{"compound": "RhPS", "space_group": "P213, no. 198", "method": "DFT-PBEsol", "maximum zone-centre phonon frequency ω_max of the modelled cell [cm-1]": 459.8}
{"compound": "Co2HfGa", "space_group": "P4/mmm, no. 123", "method": "MACE-MPA-0 (machine-learned potential)", "maximum zone-centre phonon frequency ω_max of the modelled cell [cm-1]": 187.9}
{"compound": "Ta3TiCo2", "space_group": "Fmm2, no. 42", "method": "PET-OMAD-S (machine-learned potential)", "maximum zone-centre phonon frequency ω_max of the modelled cell [cm-1]": 281.2, "alloy formation enthalpy from the I4/mcm parent compounds Ta2Co and Ti2Co [meV/atom]": 7.309}
{"compound": "BeZnTeS", "space_group": "Pm", "method": "DFT (r2SCAN)", "maximum zone-centre phonon frequency ω_max of the modelled cell [cm-1]": 519.1, "alloy formation enthalpy from the Pmn21 parent compounds BeZnTe2 and BeZnS2 [meV/atom]": 85.86}
{"compound": "Li2SnN2", "space_group": "P-3m1, no. 164", "method": "PBEsol+U", "maximum zone-centre phonon frequency ω_max of the modelled cell [cm-1]": 598.2}
{"compound": "AgCuIn2Se3S", "space_group": "P1, no. 1", "method": "DFT (r2SCAN)", "maximum zone-centre phonon frequency ω_max of the modelled cell [cm-1]": 297.0, "alloy formation enthalpy from the I-4 parent compounds AgCuIn2Se4 and AgCuIn2S4 [meV/atom]": 1.429}
{"compound": "AgZnInSe3", "space_group": "P1, no. 1", "method": "DFT-PBEsol", "maximum zone-centre phonon frequency ω_max of the modelled cell [cm-1]": 226.8}
{"compound": "Co3IrSb4Te4", "space_group": "R3, no. 146", "method": "hybrid DFT (HSE06)", "maximum zone-centre phonon frequency ω_max of the modelled cell [cm-1]": 262.7, "alloy formation enthalpy from the P213 parent compounds IrSbTe and CoSbTe [meV/atom]": 6.345}
{"compound": "La4Te3SeCl4", "space_group": "Fmm2, no. 42", "method": "SevenNet-0+D3(BJ) (machine-learned potential)", "maximum zone-centre phonon frequency ω_max of the modelled cell [cm-1]": 191.9}
{"compound": "CeMnGe", "space_group": "P4/nmm, no. 129", "method": "PET-OMat-S (machine-learned potential)", "maximum zone-centre phonon frequency ω_max of the modelled cell [cm-1]": 254.6}
{"compound": "RbCdSbBr6", "space_group": "P312, no. 149", "method": "DFT (r2SCAN)", "maximum zone-centre phonon frequency ω_max of the modelled cell [cm-1]": 175.0}
{"compound": "Cd2Ge2PSbAs2", "space_group": "C2, no. 5", "method": "DFT (LDA)", "maximum zone-centre phonon frequency ω_max of the modelled cell [cm-1]": 350.8}
{"compound": "Ga2Te2Se", "space_group": "Cm, no. 8", "method": "rVV10", "maximum zone-centre phonon frequency ω_max of the modelled cell [cm-1]": 237.0}
{"compound": "CsGaS2", "space_group": "I4/mcm, no. 140", "method": "DFT (r2SCAN)", "maximum zone-centre phonon frequency ω_max of the modelled cell [cm-1]": 367.2}
{"compound": "Li2H6S3O", "space_group": "Cm, no. 8", "method": "r2SCAN+D3(BJ)", "maximum zone-centre phonon frequency ω_max of the modelled cell [cm-1]": 3804}
{"compound": "Sb2SSe2", "space_group": "C2/m, no. 12", "method": "vdW-DF2", "maximum zone-centre phonon frequency ω_max of the modelled cell [cm-1]": 192.2}
{"compound": "Ga2PSb", "space_group": "I-42d", "method": "DFT (r2SCAN)", "maximum zone-centre phonon frequency ω_max of the modelled cell [cm-1]": 355.4}
{"compound": "Sn3SiS8", "space_group": "P-4", "method": "DFT (r2SCAN)", "maximum zone-centre phonon frequency ω_max of the modelled cell [cm-1]": 531.5, "alloy formation enthalpy from the I-42d parent compounds SiS2 and SnS2 [meV/atom]": -5.309}
{"compound": "CsK2Nb3O9", "space_group": "P3m1, no. 156", "method": "DFT (r2SCAN)", "maximum zone-centre phonon frequency ω_max of the modelled cell [cm-1]": 862.2}
{"compound": "RbNbF3", "space_group": "Pm-3m", "method": "hybrid DFT (HSE06)", "remark": "doubtful: the cells may be in different spin or electronic states, so their differences needn't come from the stated change", "maximum zone-centre phonon frequency ω_max of the modelled cell [cm-1]": 460.4}
{"compound": "WMo2Mn", "space_group": "Imm2, no. 44", "method": "MACE-MPA-0 (machine-learned potential)", "maximum zone-centre phonon frequency ω_max of the modelled cell [cm-1]": 232.4}
{"compound": "MnCo2In3", "space_group": "P4/mmm, no. 123", "method": "SevenNet-l3i5 (machine-learned potential)", "remark": "doubtful: it relaxed to a cell whose proportions differ from the given one's by over 8%", "maximum zone-centre phonon frequency ω_max of the modelled cell [cm-1]": 200.3}
{"compound": "A-type gadolinium oxide", "method": "HISS", "maximum zone-centre phonon frequency ω_max of the modelled cell [cm-1]": 606.2, "maximum local spin moment [μB]": 6.917}
{"compound": "Ca3GeO", "space_group": "Imma, no. 74", "system": "keeping the Ca3SiO lattice", "method": "hybrid DFT (HSE06)", "maximum zone-centre phonon frequency ω_max of the modelled cell [cm-1]": 387.7}
{"compound": "MgZn4Te4Se", "space_group": "I-4, no. 82", "method": "DFT-PBEsol", "maximum zone-centre phonon frequency ω_max of the modelled cell [cm-1]": 256.4, "alloy formation enthalpy from the I-4 parent compounds MgZn4Se5 and MgZn4Te5 [meV/atom]": 17.41, "directionally averaged hole effective mass (harmonic mean) [m_0]": 0.228}
{"compound": "YMnNiGe2", "space_group": "F222, no. 22", "method": "PET-OMat-S (machine-learned potential)", "maximum zone-centre phonon frequency ω_max of the modelled cell [cm-1]": 275.7, "alloy formation enthalpy from the I4/mmm parent compounds YMn2Ge2 and YNi2Ge2 [meV/atom]": 29.98}
{"compound": "Mg3Zn2CdCl6", "space_group": "C2/m, no. 12", "method": "PET-OMat-S (machine-learned potential)", "maximum zone-centre phonon frequency ω_max of the modelled cell [cm-1]": 364.9}
{"compound": "AgIn2AlF6", "space_group": "Fm-3m, no. 225", "method": "hybrid DFT (HSE06)", "maximum zone-centre phonon frequency ω_max of the modelled cell [cm-1]": 545.3}
{"compound": "MgHfCuIn", "space_group": "Imm2, no. 44", "method": "PET-MAD-S 1.6 (machine-learned potential)", "maximum zone-centre phonon frequency ω_max of the modelled cell [cm-1]": 269.6}
{"compound": "Ba2SrIn2As2P2", "space_group": "Cm", "method": "PBE0", "maximum zone-centre phonon frequency ω_max of the modelled cell [cm-1]": 302.8, "alloy formation enthalpy from the C2/m parent compounds Ba2SrIn2As4 and Ba2SrIn2P4 [meV/atom]": 3.878}
{"compound": "BePbZnCdS4", "space_group": "I-4, no. 82", "method": "PET-OMat-S (machine-learned potential)", "maximum zone-centre phonon frequency ω_max of the modelled cell [cm-1]": 480.4}
{"compound": "CsK4F5", "space_group": "C2/m, no. 12", "method": "DFT (r2SCAN)", "maximum zone-centre phonon frequency ω_max of the modelled cell [cm-1]": 263.2}